Computed values

According to hybrid DFT (HSE06), a pair made of substitutional zinc and substitutional selenium in silicon-I (charge +1, spin 1/2, about Cs symmetry, nucleus: Zn with 3 Si at 2.33 to 2.40 Å and 1 Se at 2.62 Å, part of the defect, 2.4 Å from the atom with the most spin) (remark: probably depends on the cell's size; the isotropic part lacks core polarization) has a principal ⁶⁷Zn hyperfine value (smallest in size) of -2.00 MHz, a principal ⁶⁷Zn hyperfine value (middle in size) of -31.5 MHz and a principal ⁶⁷Zn hyperfine value (largest in size) of -34.4 MHz. According to DFT (r2SCAN), an O atom (neighbours Ga at 1.86 Å (which has 3 O), Zn at 2.04 Å (4 O), In at 2.21 Å (5 O), In at 2.29 Å (6 O); 3.42 Å from the defect) at an O vacancy holding one H (charge 0; as H on metal; the missing O was bonded to 1 In, 1 Ga and 2 Zn; nearest metals Zn at 1.8 Å, Ga at 1.9 Å, Zn at 2.1 Å, In at 2.6 Å and Zn at 3.3 Å) in amorphous In-Ga-Zn-O (In:Ga:Zn = 4:2:3) (remark: not checked against measurements; a learned potential made the glass; it may ionize in a larger cell; this form is never the stable one in HSE06) has an isotropic ¹⁷O hyperfine coupling of -94.0 MHz, a principal ¹⁷O hyperfine value (smallest in size) of -87.0 MHz, a principal ¹⁷O hyperfine value (middle in size) of -87.0 MHz and a principal ¹⁷O hyperfine value (largest in size) of -110 MHz. At the LAK on r2SCAN geometries level, an In atom (bonded to 6 O; 3.50 Å from the defect) at an O vacancy (charge +2; the missing O was bonded to 4 In; nearest metals In at 2.2 Å, In at 2.4 Å, In at 2.7 Å, In at 2.8 Å and In at 3.5 Å) in amorphous In-Ga-Zn-O (In:Ga:Zn = 10:1:1) (remark: such values missed their lab check, which had only other elements; a learned potential made the glass) shows a quadrupole coupling C_Q of ¹¹⁵In of 183 MHz. At the DFT (r2SCAN) level, oxygen interstitial close to the amorphous HfO2/amorphous In3GaZn2O8 interface (4.3 Å into the amorphous In3GaZn2O8 layer from interface #2, charge-+2 geometry bonded to 1 In + 2 O, charge--2 geometry bonded to 3 In + 1 Zn) (remark: one site in one model; one charge is only metastable; the glass itself may hold the carrier; its depth differs with its charge; the same calculation in HSE06 missed its lab check) shows a transition level above valence band of amorphous In3GaZn2O8 (+1/0) of -0.44 eV. According to PBE0-D3(BJ)//ωB97X-D3(BJ), the reactant complex for gas-phase abstraction from RhCl3 by GeH3 to give RhCl2 and GeH3Cl (doublet spin state) (remark: not checked against measurements; a ground state's spin is unsure) has an enthalpy at 298 K relative to the separated reactants of -251.7 kJ/mol. According to r2SCAN with a full core hole, the O atom (of those within 4 Å) whose 1s level changes most at an O vacancy (charge 0) in amorphous In-Ga-Zn-O (In:Ga:Zn = 3:1:1) (remark: such values missed their lab check; a learned potential made the glass; some sites may ionize in a larger cell; some sites aren't minima in HSE06; some sites include a lasting rearrangement of the glass) has an onset of the O K-edge absorption (where the cross-section reaches 0.25 Mb, with 1 eV broadening, calibrated to ZnO's measured peak, mean over the 6 sites where it's bonded to 3 In) of 530.68 eV, an onset of the O K-edge absorption (where the cross-section reaches 0.25 Mb, with 1 eV broadening, calibrated to ZnO's measured peak, mean over the 4 sites where it's bonded to 3 In and 1 Ga) of 531.74 eV, an onset of the O K-edge absorption (where the cross-section reaches 0.25 Mb, with 1 eV broadening, calibrated to ZnO's measured peak, mean over the 3 sites where it's bonded to 1 In, 1 Ga and 2 Zn) of 532.07 eV, a centroid of the O K-edge absorption (over 528 to 548 eV, with 1 eV broadening, calibrated to ZnO's measured peak, mean over 31 sites) of 538.41 eV, a centroid of the O K-edge absorption (over 528 to 548 eV, with 1 eV broadening, calibrated to ZnO's measured peak, lowest of 31 sites) of 537.86 eV and a centroid of the O K-edge absorption (over 528 to 548 eV, with 1 eV broadening, calibrated to ZnO's measured peak, highest of 31 sites) of 538.88 eV. According to PBE0-D3(BJ)/SMD//B3LYP-D4, the breaking of the Si-O bond in a cluster model of SiO2, Si(OSiH3)(OH)F-OSiH3, on reaction with H2F3⁻ in the aqueous phase (associative pathway, 3 additional explicit waters, etchant concentration 1 mol/L) (remark: this method missed its lab check) has a Gibbs energy barrier at 25 °C (largest rise from the reactants or any minimum reached first) of 44.9 kJ/mol and a log10 of the Eyring rate per bond in s⁻¹ (25 °C, 1 mol/L of etchant) of 4.9. At the r2SCAN+rVV10 level, the ligand transfer Cl* + CF3COOH → CF3COO* + HCl, which hands CF3COO to a top Hf atom (originally bonded to 4 O and 3 Cl) on chlorinated monoclinic HfO2(-111), with 9.2 Cl per nm² (1.31 nm² cell) (remark: this method missed its lab check on barriers; a lower path may exist; includes the strain of a crowded layer) shows an activation barrier (from the adsorbed state) of 1.40 eV, a transition-state energy (relative to the separated reactants) of 0.87 eV and an overall barrier (largest rise from any state to a later one, desorption included) of 1.40 eV. At the rev-vdW-DF2 level, the elementary step CH3CH2I* ⟶ C2H5* + I* on a Ru(0001) surface precovered with 4-isopropyltoluene at 0.6 nm⁻² (1.59 nm² cell, cymene: p-cymene) (remark: this method missed its lab check on clean surfaces' barriers) shows an activation barrier from the adsorbed reactant of 0.41 eV and a reverse activation barrier from the separately adsorbed products of 1.94 eV. At the DD-PBE0 on HSE06 geometries level, a pair made of substitutional silicon on the aluminum site and substitutional germanium on the aluminum site in wurtzite aluminum nitride (charge +1, spin 1/2, about Cs symmetry, nucleus: N with 3 Al at 1.90 to 1.91 Å and 1 Ge at 1.93 Å, 1.93 Å from the atom with the most spin, mean of 2 alike) (remark: this charge is never the stable one) shows an isotropic ¹⁴N hyperfine coupling a of 28.4 MHz, an axial ¹⁴N hyperfine coupling b (A∥ = a + 2b) of 2.67 MHz, a quadrupole coupling eQVzz/h of ¹⁴N of 1.71 MHz and a net spin on the atom (in its Voronoi cell) of 0.058 electrons. According to HSE06 on r2SCAN+rVV10 geometries, wurtzite AlN with Ca on 8.33% of the cation sites and Ti on 8.33% of the cation sites ((0001) film at +1% biaxial strain, one quasi-random Al40Ca4Ti4N48 cell, uniform polarization reversal through the layered hexagonal structure) (remark: not checked against measurements) has a switching barrier of 295.3 meV per formula unit. At the hybrid DFT (HSE06) level, a pair made of substitutional carbon and substitutional carbon in diamond-cubic germanium (spin state with total moment 0 μB for defect charge 0 and 1 μB for defect charge -1) (remark: the pair isn't bound at some charges) shows a transition level above valence band (0/-1) of 0.59 eV and a transition level below conduction band (0/-1) of 0.20 eV. At the PBEsol on HSE06 geometries level, Ga on Al's site next to La on Al's site in alpha-Al2O3 (space group R-3c) (charge +1, spin 1/2, about C1 symmetry, nucleus: Al with 6 O at 1.83 to 1.95 Å, 1.92 Å from the atom with the most spin) (remark: the isotropic part lacks core polarization) shows an isotropic ²⁷Al hyperfine coupling a of -8.35 MHz and an axial ²⁷Al hyperfine coupling b (A∥ = a + 2b) of 1.60 MHz. According to DFT (r2SCAN), the recoil ejection of S from the surface of initially bare Cu(110), then modified (added S: 16.7 per nm²) (kick along the outward normal to the S atom, which has 4 S-Cu bonds to the surface and is outermost, 0.72 nm² cell at 0 K) (remark: this method missed its lab check on differences between elements' cohesive energies) has a frozen-atom removal energy (to take neutral S far away with every atom frozen) of 5.10 eV. According to DD-PBE0 on HSE06 geometries, a pair made of substitutional gallium on the indium site and substitutional aluminum on the indium site in bixbyite indium(III) oxide (space group Ia-3) (charge +1, spin 1/2, on the In site with 6 O at a mean 2.18 Å and the In site with 6 O at a mean 2.19 Å, about C1 symmetry, nucleus: Al with 6 O at 1.91 to 2.05 Å, part of the defect, 1.96 Å from the atom with the most spin) (remark: the isotropic part lacks core polarization) has an isotropic ²⁷Al hyperfine coupling a of -21.6 MHz and an axial ²⁷Al hyperfine coupling b (A∥ = a + 2b) of 1.02 MHz. According to optB88-vdW//rev-vdW-DF2, Ta(NH2)Cp(CO)2 adsorbed on N-terminated ε-TaN(10-11) (remark: the same calculation in rev-vdW-DF2 missed its lab check) has a formation energy (against Ta(s), CH4(g), H2O(g), NH3(g) and H2(g)) of 3.36 eV. According to r2SCAN+rVV10, the ligand transfer O* + Hacac → O-H* + acac*, which hands acac to a top La atom (originally bonded to 6 O) on clean hexagonal La2O3(0001) surface (1.20 nm² surface cell) (remark: not checked against measurements) has an activation barrier (from the adsorbed state) of 0.04 eV, a transition-state energy (relative to the separated reactants) of -1.05 eV, a reverse barrier of 0.80 eV and an overall barrier (largest rise from any state to a later one) of 0.04 eV. At the rev-vdW-DF2 level, a bilayer of BiTeCl (Cl-Bi-Te from the bottom) on BiTeCl (Te-Bi-Cl from the bottom) in AbC AcB stacking (site order: bottom to top, uppercase = anion) (remark: not checked against measurements) shows an electrostatic potential step (vacuum above minus below) of -46.0 mV, an interlayer shear mode of rigid layers of 14.9 cm-1, an interlayer breathing mode of rigid layers of 23.0 cm-1 and a mean electrostatic potential at the upper layer's atoms minus the lower's of -47.1 mV. According to PBEsol ΔSCF on r2SCAN+rVV10 geometries, a surface S atom (bonded to Zn, and to Si of the adsorbate; accepting 2 H bonds from S; 0.1 Å below the adsorbate-free surface's top heavy atom) beside the adsorbed product of the step S-H* + SiH3(NiPr2) → S-SiH3* + HNiPr2 on zinc-blende ZnS(110) with one H2S per top-layer Zn, one third dissociated to SH + H (θ = 0.82 nm⁻²) (remark: its lab check passed, but had no case like this; the surface is metastable, as it has a lower form; the product may have lower forms) has a core-level S 2p3/2 binding energy (from the vacuum level of the adsorbate-free surface, calibrated to one measured line) of 166.40 eV and a core-level S 2p3/2 binding-energy shift (relative to the substrate's own line) of -0.08 eV. According to LAK on r2SCAN geometries, amorphous indium-zinc oxide (1:1 In:Zn) (no defects) (remark: such values missed their lab check; a learned potential made the glass) has a mean size of the quadrupole coupling C_Q of ¹⁷O (mean over 7 quenched samples) of 2.49 MHz, a mean size of the quadrupole coupling C_Q of ¹⁷O (lowest of 7 quenched samples) of 2.36 MHz, a mean size of the quadrupole coupling C_Q of ¹⁷O (highest of 7 quenched samples) of 2.71 MHz, a scatter (1σ) of the mean size of the quadrupole coupling C_Q of ¹⁷O (over 7 quenched samples) of 0.12 MHz, a mean size of the quadrupole coupling C_Q of ⁶⁷Zn (mean over 7 quenched samples) of 21.6 MHz and a mean size of the quadrupole coupling C_Q of ⁶⁷Zn (lowest of 7 quenched samples) of 19.3 MHz. According to DFT (r2SCAN), Ni substitution for Al at the coincidence-lattice interface between RuAl(110) and O-terminated α-quartz SiO2(0001) (most open Al site, solute density 1/1.26 nm⁻², coincidence cell 10:6, twist 0°, ε(SiO2) = 1.1%, -1%) (remark: not checked against measurements; an idealized interface, with no sites tried inside the SiO2; the partner has distorted; the host has moments that may be an artifact; the interface was relaxed in a higher electronic state) has a segregation energy from a substitutional site in bulk RuAl (negative if bound) of 0.31 eV. At the r2SCAN+rVV10//rev-vdW-DF2 level, the Zn(C2H5)2Cl adsorbate on W(110) (remark: the same calculation in rev-vdW-DF2 missed its lab check; a bond is so stretched that an adsorbate may be little more than its pieces; some starts fell apart, so it may be short-lived) shows a formation energy (against Zn(s), CH4(g), HCl(g) and H2(g)) of 1.76 eV. At the DD-PBE0 + transition-state theory with r2SCAN prefactors level, the F-for-O substitution in amorphous In-Zn oxide with 1 In to every 2 Zn (site-averaged) (remark: a learned potential made the glass; not checked against measurements; a lower hop is often missed; one hop doesn't show how mobile it is) shows a log10 of the lowest-barrier hop's rate per second (charge +1, F moves to another place, at 100 °C) of -2.9, a log10 of the lowest-barrier hop's rate per second (charge +1, F moves to another place, at 250 °C) of 1.7 and a log10 of the lowest-barrier hop's rate per second (charge +1, F moves to another place, at 400 °C) of 4.2. According to ωB97M-V//ωB97X-D3(BJ), the gas-phase dissociation Co(vtms)(CO)(NO)⁺ (rearranged) → Co(vtms)(CO) + NO⁺ (vtms: vinyltrimethylsilane) (remark: not checked against measurements; spin-contaminated) has a dissociation energy at 0 K of 4.31 eV.